Within r²SCAN+rVV10, Mg3PN in R-3c is found to have a theoretical energy gap of 2.06 eV.
tetragonal Ba3 O7 Ru1 Zr1 in I4mm was studied in r²SCAN, where its theoretical energy gap equals 0.00 eV.
Within DD-RSH-CAM with spin-orbit coupling, tetragonal Cs1 Li1 S2 Zn1 in I-4m2 is found to have a theoretical energy gap of 4.79 eV.
cubic perovskite barium hafnium sulfide was studied in r²SCAN+rVV10, where its theoretical energy gap equals 0.98 eV.
Within GGA-PBE, Th3Si5 in P-62m is found to have a theoretical energy gap of 0.00 eV.
Within r²SCAN+rVV10, orthorhombic Cl5 Cs2 In1 in Pnma is found to have a theoretical energy gap of 3.49 eV.
Within r²SCAN, orthorhombic F1 I1 Mn1 O3 in Pnma is found to have a theoretical energy gap of 2.08 eV.
Ba2TlO in Cmme was studied in GGA-PBE, where its theoretical energy gap equals 0.00 eV.
orthorhombic Li2O (dilithium oxide) in Cmcm was studied in HSE, where its theoretical energy gap equals 5.91 eV. In experiments on Li2O (Fm-3m), the band gap is 8.0 eV (single crystal).
Within r²SCAN+rVV10, monoclinic (C4H8O2)(Br2) in C2/m is found to have a theoretical energy gap of 2.35 eV.
Within r²SCAN, tetragonal Fe7 Mn1 N1 in I-4m2 is found to have a theoretical energy gap of 0.00 eV.
trigonal Bi1 Mn3 O18 Sb5 in P3 was studied in r²SCAN+U, where its theoretical energy gap equals 0.79 eV.
Li2YVN3 in C2/m was studied in HSE, where its theoretical energy gap equals 1.20 eV.
monoclinic Na1 Sb1 Se1 Te1 in Cc was studied in HSE06+D3, where its theoretical energy gap equals 0.40 eV.
Within GGA-PBE, hexagonal caesium tetrafluoroaluminate in P-62m is found to have a theoretical energy gap of 6.93 eV.
Within GW (G0W0@r²SCAN), rhombohedral RbCaCl3 (rubidium calcium trichloride) in R-3c is found to have a theoretical energy gap of 8.59 eV.